* adsorbate-free GaAs(110), reaction Ti(NMe2)4 → Ti(NMe2)3* + NMe2* (dissociative adsorption), 1.35 nm² surface cell: r²SCAN+rVV10 length of the newly formed Ti-As bond in the product 2.58 angstrom, length of the newly formed N-Ga bond in the product 1.86 angstrom